DFT results

Within SCAN, ordered MgS0.6Se0.2Te0.2 (Imm2) is found to have a m_e* of 0.27 m₀.
Within vdW-DF-cx, Al3ScO6 (Cm) ((100) plane strained biaxially by +3.6%) (remark: doubtful) is found to have a m_e* of 1.23 m₀.
Nb2TaLi3O9 (Cm) was studied in rSCAN, where its m_e* equals 0.81 m₀.
ordered Mg0.75Zn0.25Se (P3m1) was studied in PBEsol, where its m_e* equals 0.16 m₀.
Within PBE+D3(BJ), AlBiO3 (R3m) ((0001) plane strained biaxially by -1.5%) is found to have a m_e* of 0.29 m₀.
LiNbO3-type lithium tantalate was studied in PBEsol (remark: doubtful), where its m_e* equals 0.94 m₀.
Within r²SCAN, BiRb3 (Fm-3m) (pressure: 2 GPa) is found to have a m_e* of 0.14 m₀.
barium diselenide (I4/mmm) was studied in r²SCAN, where its m_e* equals 1.02 m₀.
Within r²SCAN, SnWO4 (Pnna) is found to have a m_e* of 2.65 m₀.
Within PBE, ordered Cd0.2Zn0.8Se (I-4m2) (shear strain of +1.5% between the [110] and [001] directions) is found to have a m_e* of 0.08 m₀.
ordered Ge2.5Sn0.5N4 (Pm) (biaxially strained by +1% in the (100) plane, cell otherwise fixed) was studied in PBE, where its m_e* equals 0.18 m₀.
Within PBE, PbZrBa2O6 (Fm-3m) ((111) plane strained biaxially by +0.75%) is found to have a m_e* of 0.36 m₀.
Mg3S2Te (P3m1) was studied in r²SCAN, where its m_e* equals 0.26 m₀.
Within PBE, zirconium germanate (P2/c) (remark: doubtful) is found to have a m_e* of 1.21 m₀.
SnZrSr2O6 (I4/m) ((110) plane strained biaxially by -2%) was studied in PBE (remark: doubtful), where its m_e* equals 0.49 m₀.
ordered Na0.5Li0.5TaO3 (Cmmm) was studied in PBEsol, where its m_e* equals 0.42 m₀.
Within PBE, AlGaO3 (Cm) is found to have a m_e* of 0.31 m₀.
Within optB88-vdW, a free-standing 2D crystal of lead(II) selenide is found to have a m_e* of 0.13 m₀.
Within r2SCAN+rVV10, ordered Hf0.75Ti0.25O2 (P-4m2) is found to have a m_e* of 1.40 m₀.
Within PBE, K3SbS4 (Cmc21) (+1% biaxial strain in the (001) plane) is found to have a m_e* of 0.57 m₀.
Within rev-vdW-DF2, GeBi3SbS7 (P3m1) is found to have a m_e* of 0.22 m₀.
Within PBEsol, SnGeO4 (Pmn21) (-2% uniaxial strain along [100]) is found to have a m_e* of 0.20 m₀.
ordered SrZr0.5Hf0.5O3 (P4mm) was studied in PBE, where its m_e* equals 0.59 m₀.
HfSc2SrO6 (R32) was studied in PBE, where its m_e* equals 0.51 m₀.